Compound & Space group & Case & Theory & Remark & Result \\
\hline
MnFe2Ni3 & C2/m & - & DFT (PBEsol) & doubtful & enthalpy of formation 0.0 eV/atom \\
Cu2MgSiS2Se2 & Fmm2 & (110) facet, film 13.8 angstroms in thickness & r2SCAN meta-GGA & - & nearest-neighbor distance averaged over all atoms 2.248 Å; film thickness measured between the outermost atomic centers 13.63 Å; shortest interatomic contact 2.038 Å \\
La4Ge3 & I-43d & Si substituting for Ge, 1 in 12 & r2SCAN meta-GGA & - & D(E) averaged from about 0.4 eV below to about 0.4 eV above EF 0.398 states/eV per atom \\
HfIn2Se3 & P21/m & - & rVV10 & doubtful: the gap is so narrow that the bands may be crossed or inverted & calculated direct band gap 0.205 eV \\
SnCu4Y2Ge3 & C222 & - & N12 & - & D(E) averaged from about 0.4 eV below to about 0.4 eV above EF 0.319 states/eV per atom \\
PbHgO3 & R-3 & (11-20) facet, film 8.7 angstroms in thickness & DFT (PBEsol) & - & calculated direct band gap 0.322 eV \\
In5N3P2 & R3m & V_P^{0} center (site 1 of 2), pure-element reservoirs, 30-atom supercell & mBEEF & doubtful: it includes the strain energy of another functional's geometry & ΔEf 0.6 eV \\
Al2MnV & F-43m & (110) facet, film 4.1 angstroms in thickness & HLE16 & doubtful & work function φ 4.6 eV \\
AlZn2NaSeS3 & Cm & - & r2SCAN meta-GGA & - & Debye temperature ΘD from the average sound velocity 301.8 K \\
Ba3SiO5 & I4/mcm & Na_Si center, substituted fraction x = 1/4 & r2SCAN meta-GGA & - & calculated max. energy gap near EF 3.483 eV; calculated electronic gap between occupied and empty levels 0.000 eV \\
CsSbF4 & C2 & - & HSE03 & - & calculated direct band gap 5.459 eV \\
NiMn2Cr & P4/mmm & (110) facet, film 4.1 angstroms in thickness & optB88-vdW & doubtful & D(E) averaged from about 0.2 eV below to about 0.2 eV above EF 0.754 states/eV per atom; electron spin polarization in an energy window around EF -32.54 %; largest atomic spin magnetic moment 2.978 μB \\